Calculated properties

1. AgCu2Sn (space group Amm2), +1.5% biaxial strain in the (100) plane: PW91 mean density of states in a window of roughly ±0.2 eV centred on EF 0.256 states/eV per atom
2. Mn2NiGaN (space group P4/mmm, No. 123), shear strain of +1.8% between the [001] and [100] directions: vdW-DF-cx mean density of states in a window of roughly ±0.2 eV centred on EF 0.573 states/eV per atom, spin polarization ratio near the Fermi energy -2.01 %, highest spin magnetic moment among all atomic sites 1.599 μB, strain energy per atom 0.660 meV atom⁻¹, shear stress σs 1.125 GPa
3. WTaAg2 (space group Imm2, No. 44), at p = 3 GPa: PBEsol mean density of states in a window of roughly ±0.2 eV centred on EF 0.947 states/eV per atom, average Fermi velocity 2.753 10⁵ m/s
4. Fe2Pt3PdNi2 (space group Pmm2, No. 25), uniaxial strain ∥ [001]: -2.4%: LDA mean density of states in a window of roughly ±0.2 eV centred on EF 0.975 states/eV per atom, spin polarization ratio near the Fermi energy -53.01 %, highest spin magnetic moment among all atomic sites 3.122 μB
5. AuAgHg2 (space group Fm-3m, No. 225): r2SCAN mean density of states in a window of roughly ±0.2 eV centred on EF 0.309 states/eV per atom, average Fermi velocity 11.71 10⁵ m/s
6. ZrTi3N4 (space group Cmmm, No. 65), -1.6% (001) biaxial strain: PBE mean density of states in a window of roughly ±0.2 eV centred on EF 0.408 states/eV per atom, strain energy per atom 9.318 meV atom⁻¹, ⟨σ∥⟩ (tension positive) -9.146 GPa
7. face-centered cubic Pt: PBEsol mean density of states in a window of roughly ±0.2 eV centred on EF 1.780 states/eV per atom, average Fermi velocity 4.323 10⁵ m/s
8. PbGe (space group P63mc, No. 186), lattice parameters set to SnGe values: rSCAN mean density of states in a window of roughly ±0.2 eV centred on EF 0.072 states/eV per atom
9. ScAu2 (space group I4/mmm): AM05 mean density of states in a window of roughly ±0.2 eV centred on EF 0.354 states/eV per atom, average Fermi velocity 5.728 10⁵ m/s
10. ZnIn2 (space group I4/mcm, No. 140), +2.4% axial strain along [001] at fixed cross-section: PBE+D3(BJ) mean density of states in a window of roughly ±0.2 eV centred on EF 0.405 states/eV per atom
11. TaS2, sheet, +4% biaxial strain in its plane: LDA+SOC mean density of states in a window of roughly ±0.2 eV centred on EF 0.777 states/eV per atom
12. Hf2Nb3N5 (space group R-3m, No. 166): PBE (remark: doubtful) mean density of states in a window of roughly ±0.2 eV centred on EF 0.440 states/eV per atom
13. L10 PdZn (space group P4/mmm, No. 123), uniaxial strain ∥ [001]: +1.6%: PBE mean density of states in a window of roughly ±0.2 eV centred on EF 0.216 states/eV per atom, average Fermi velocity 11.66 10⁵ m/s
14. In2B2AsSb3 (space group Pmm2, No. 25): PBEsol mean density of states in a window of roughly ±0.2 eV centred on EF 0.177 states/eV per atom
15. TaNb2C3 (space group Immm, No. 71), uniaxial strain ∥ [001]: -0.75%: rev-vdW-DF2 mean density of states in a window of roughly ±0.2 eV centred on EF 0.332 states/eV per atom, strain energy per atom 0.922 meV atom⁻¹, σ (uniaxial, tension positive) -3.668 GPa
16. WCu (space group R-3m): LDA (VWN) mean density of states in a window of roughly ±0.2 eV centred on EF 0.616 states/eV per atom, average Fermi velocity 5.694 10⁵ m/s